DFT results

Compound & Space group & Case & Method & Remark & Result & lab value \\
\hline
tetragonal HfZr$_{3}$O$_{8}$ & I4/mmm, #139 & - & PBEsol & doubtful & direction-averaged hole mass m$_{h}$ (harmonic mean) 0.704 m_0 & - \\
tetragonal PtFe$_{3}$ & P4/mmm, #123 & - & PBEsol & - & magnetic moment per atom 2.14 μ_B/atom & PtFe3 (Cu3Au (L1_2) type, ordered, Pm-3m): saturation moment per atom 2.2 μB (extrapolated to 0 K, magnetization) \\
Ba2TiSnO6 & P4/mmm & -1% biaxial strain in the (001) plane & PBE & - & out-of-plane strain ε$_{⊥}$ for the (001) orientation 0.703 % & - \\
orthorhombic Ga$_{3}$PAs$_{2}$ & Imm2, #44 & -1.5% uniaxial strain along [001] & PET-OMAD-S (machine-learned potential) & - & lowest optical phonon frequency at Γ (imaginary shown as negative) 70.23 cm-1 & - \\
orthorhombic HfZr$_{2}$TiO$_{8}$ & C222, #21 & - & PBE & doubtful: it includes the strain energy of another functional's geometry & formation energy -3.33 eV atom⁻¹ & - \\
cubic MgZnSc$_{4}$O$_{8}$ & F$\bar{4}$3m, #216 & -1.2% uniaxial strain along [001] & r2SCAN & - & crystallographic density D$_{x}$ 3.949 g/cm³; mean distance to the closest neighbouring atom 2.046 Å; distance from scandium to the closest atom in its first coordination shell 2.103 Å; longest Sc–X distance (X = first-shell neighbor) 2.122 Å; mean transverse normal strain 0.404 % & - \\
B2 CuTi & Pm-3m & - & r2SCAN & - & density of states N(E) averaged over approximately E$_{F}$ ± 0.2 eV 0.539 states/eV per atom; mean carrier speed at the Fermi energy 4.021 10⁵ m/s; spin polarization ratio near the Fermi energy -12.00 %; highest spin moment of any atom 0.696 μB & - \\
monoclinic Co$_{2}$Ni$_{2}$SiGe$_{3}$ & Pm, #6 & - & PBEsol & - & mean atomic volume 12.6 Å³ per atom & - \\